## hydroxylated monoclinic HfO2(-111), with 2.3 terminal OH and 2.3 bridging OH per nm², Hf atom (in Cl2Hf; bonded to 2 Cl, and to 2 O of the surface) of the adsorbed product of the step O-H* + O-HfCl3* → (O)2HfCl2* + HCl (earlier: HfCl4 binds at O-H and loses Cl as HCl), coverage 0.76 per nm²
PBEsol ΔSCF on r2SCAN+rVV10 geometries results
remark: not checked against measurements; the product may have lower forms; less sure for a transition metal in a compound
core-level Hf 4f7/2 binding-energy shift (relative to Hf bonded to 4 Cl in gaseous HfCl4): -2.51 eV

## bare W(110), Hf atom (in C10H9ClHf; bonded to 10 C and Cl, and to 3 W of the surface) of reacted HfCp2Cl2 (split into C10H9ClHf (on W), H (on W) and Cl (on W)), coverage 0.88 per nm²
PBEsol ΔSCF on r2SCAN+rVV10 geometries results
remark: not checked against measurements; other products may be lower; less sure for a transition metal in a compound
core-level Hf 4f7/2 binding-energy shift (relative to Hf bonded to 2 Cl and 10 C in gaseous HfCp2Cl2, after adding the adsorbate-free surface's work function): -1.72 eV

## α-cristobalite SiO2(101) surface with 4.9 single silanol groups per nm², Hf atom (in C12H29HfO4; bonded to 4 O, and to 2 O of the surface) of reacted Hf(OiPr)4 (turned into C12H29HfO4 (with H from the slab, on O)), coverage 0.61 per nm²
PBEsol ΔSCF on r2SCAN+rVV10 geometries results
remark: not checked against measurements; other products may be lower; less sure for a transition metal in a compound
core-level Hf 4f7/2 binding-energy shift (relative to Hf bonded to 4 O in gaseous Hf(OiPr)4): 0.17 eV

## Mo(110)-(2×1) with 0.5 ML of O in threefold hollow sites, Hf atom (bonded to 3 N and 5 C, and to 2 O of the surface) of intact adsorbed HfCp(NMe2)3, coverage 0.89 per nm²
RPBE ΔSCF on r2SCAN+rVV10 geometries results
remark: not checked against measurements; at best metastable, as a reacted form is lower; less sure for a transition metal in a compound
core-level Hf 4f7/2 binding-energy shift (relative to Hf bonded to 3 N and 5 C in gaseous HfCp(NMe2)3, after adding the adsorbate-free surface's work function): 0.88 eV

## Si(100)-(2×1), with one OH and one H on each dimer, and every OH on the same side of the row, Hf atom (in C9H24HfN3; bonded to 3 N, and to O of the surface) of the adsorbed product of the step O-H* + Hf(NEtMe)4 → O-Hf(NEtMe)3* + HNEtMe, coverage 0.85 per nm²
r2SCAN ΔSCF on r2SCAN+rVV10 geometries results
remark: not checked against measurements; the product may have lower forms; less sure, as electrons probably drifted into a level that the hole pulls down; less sure for a transition metal in a compound
core-level Hf 4f7/2 binding-energy shift (relative to Hf bonded to 4 N in gaseous Hf(NEtMe)4): -0.08 eV
final-state (screening) part of the Hf 4f7/2 shift (relative to Hf bonded to 4 N in gaseous Hf(NEtMe)4): -0.98 eV

## bare InP(110), Hf atom (in C6H18HfN3; bonded to 3 N, and to P of the surface) of the adsorbed product of the step Hf(NMe2)4 → Hf(NMe2)3* + NMe2*, coverage 0.68 per nm²
r2SCAN ΔSCF on r2SCAN+rVV10 geometries results
remark: not checked against measurements; the product may have lower forms; less sure for a transition metal in a compound
core-level Hf 4f7/2 binding-energy shift (relative to Hf bonded to 4 N in gaseous Hf(NMe2)4): 0.70 eV
initial-state part of the Hf 4f7/2 shift (relative to Hf bonded to 4 N in gaseous Hf(NMe2)4): 2.24 eV
final-state (screening) part of the Hf 4f7/2 shift (relative to Hf bonded to 4 N in gaseous Hf(NMe2)4): -1.54 eV

## clean (100)-oriented TiN surface, Hf atom (bonded to 4 O, and to N of the surface) of intact adsorbed Hf(OMe)4, coverage 0.86 per nm²
r2SCAN ΔSCF on r2SCAN+rVV10 geometries results
remark: not checked against measurements; less sure for a transition metal in a compound
core-level Hf 4f7/2 binding-energy shift (relative to Hf bonded to 4 O in gaseous Hf(OMe)4, after adding the adsorbate-free surface's work function): -2.84 eV
initial-state part of the Hf 4f7/2 shift (relative to Hf bonded to 4 O in gaseous Hf(OMe)4, after adding the adsorbate-free surface's work function): 0.26 eV
final-state (screening) part of the Hf 4f7/2 shift (relative to Hf bonded to 4 O in gaseous Hf(OMe)4, after adding the adsorbate-free surface's work function): -3.10 eV

## bare α-Al2O3(0001), Hf atom (bonded to 4 Cl, and to 3 O of the surface) of intact adsorbed HfCl4, coverage 0.73 per nm²
PBEsol ΔSCF on r2SCAN+rVV10 geometries results
remark: not checked against measurements; at best metastable, as a reacted form is lower; less sure for a transition metal in a compound
core-level Hf 4f7/2 binding-energy shift (relative to Hf bonded to 4 Cl in gaseous HfCl4): -1.49 eV

## NH2/NH-terminated β-Si3N4(0001) with 6.0 NH2 nm⁻² and 6.0 NH nm⁻², Hf atom (bonded to 4 O, and to N of the surface) of intact adsorbed Hf(OiPr)4, coverage 0.67 per nm²
HSE06 ΔSCF on r2SCAN+rVV10 geometries results
remark: not checked against measurements; less sure for a transition metal in a compound
core-level Hf 4f7/2 binding-energy shift (relative to Hf bonded to 4 O in gaseous Hf(OiPr)4): -1.17 eV

## bixbyite (Ia-3) In2O3 with a hydroxylated (111) face carrying bridging OH at an areal density of 3.4 nm⁻², Hf atom (in C9H24HfN3; bonded to 3 N, and to 2 O of the surface) of the adsorbed product of the step O-H* + Hf(NEtMe)4 → O-Hf(NEtMe)3* + HNEtMe, coverage 0.56 per nm²
r2SCAN ΔSCF on r2SCAN+rVV10 geometries results
remark: not checked against measurements; the product may have lower forms; less sure for a transition metal in a compound
core-level Hf 4f7/2 binding-energy shift (relative to Hf bonded to 4 N in gaseous Hf(NEtMe)4): -0.77 eV
initial-state part of the Hf 4f7/2 shift (relative to Hf bonded to 4 N in gaseous Hf(NEtMe)4): 0.01 eV
final-state (screening) part of the Hf 4f7/2 shift (relative to Hf bonded to 4 N in gaseous Hf(NEtMe)4): -0.78 eV